Simulation summary

According to r2SCAN+rVV10 with HSE06 band edges, 1L-bismuth oxybromide/1L-platinum dioxide has a ΔEc (BiOBr relative to PtO2) of -0.0113 eV.

At the r2SCAN+rVV10 with HSE06 band edges level, a molybdenum(110) contact on cubic zinc sulfide (110) (remark: this method failed a lab check: a barrier's change between two metals on one substrate) shows an electron barrier height of 0.823 eV and a hole barrier height of 2.58 eV.

According to r2SCAN+rVV10 with HSE06 band edges, aluminum antimonide (110) deposited on zinc gallate (110) has a ΔEv (AlSb relative to ZnGa2O4) of 3.71 eV and a ΔEc (AlSb relative to ZnGa2O4) of 0.841 eV.

At the r2SCAN meta-GGA level, the (010) surface of HgCd2ZnS4 [Pmn21] shows a surface formation energy of 0.34 J m-2.